First-principles data

Compound, Symmetry, Functional, Fe3Co–Fe3Ni mixing energy (Fm-3m endmembers as reference) [meV atom⁻¹]
tetragonal Fe6CoNi, "P4/mmm, #123", EAM (force field), 0.106